crystal & space group & case & theory & remark & result \\
\hline
Co3 Fe8 Si5 & Pm$\bar{3}$m, #221 & - & DFT (PBE) & - & mean atomic volume 10.7 A^3/atom \\
Cl1 Li4 N1 & R$\bar{3}$m, #166 & -3% biaxial strain in the (0001) plane & GLLB-SC & doubtful & directional harmonic mean hole mass ⟨1/m$_{h}$*⟩⁻¹ 1.135 m_0 \\
cubic tungstic oxide & - & -3% uniaxial strain along [110], other dimensions held & DFT (PBE) & - & lowest ω$_{opt}$(Γ) (< 0 if imaginary) -313.3 1/cm \\
As1 Ba2 S6 Ta1 & R$\bar{3}$, #148 & - & PET-OMat-S (machine-learned potential) & - & lowest ω$_{opt}$(Γ) (< 0 if imaginary) -160.8 1/cm \\